LaYCu2 [Fm-3m]
functional: WC
remark: doubtful
⟨v_F⟩: 3.494 10⁵ m/s

La2YGa [P4/mmm], on the lattice of La2YSn
functional: r2SCAN+SOC
⟨v_F⟩: 2.983 10⁵ m/s

Sc2RhZn [P4/mmm]
functional: HSE06
remark: doubtful
⟨v_F⟩: 5.056 10⁵ m/s

LaZrCo2 [P4/mmm]
functional: HSE06
remark: doubtful
⟨v_F⟩: 3.934 10⁵ m/s

AgCdSn [I4mm]
functional: WC
remark: doubtful
⟨v_F⟩: 10.68 10⁵ m/s

MoGeO2 [R-3m], -1% uniaxial strain along [11-20]
functional: LDA
⟨v_F⟩: 6.213 10⁵ m/s

ZnRh2Pt [I4/mmm]
functional: r2SCAN+SOC
⟨v_F⟩: 1.885 10⁵ m/s

PdIn [P63/mmc]
functional: LDA (VWN)
remark: doubtful
⟨v_F⟩: 8.522 10⁵ m/s

EuGe2-type barium silicide, at 2 GPa
functional: LDA
remark: doubtful
⟨v_F⟩: 5.860 10⁵ m/s

Y2PdAg [P4/mmm], +2% biaxial strain in the (110) plane
functional: PBEsol
remark: doubtful
⟨v_F⟩: 4.664 10⁵ m/s
E(ε) − E(0): 6.387 meV/atom

TiTaMoAl [F-43m]
functional: PBEsol
remark: doubtful
⟨v_F⟩: 2.349 10⁵ m/s

Zr2AgAl [P4/mmm], +1.5% uniaxial strain along [110], other dimensions held
functional: LDA
⟨v_F⟩: 3.435 10⁵ m/s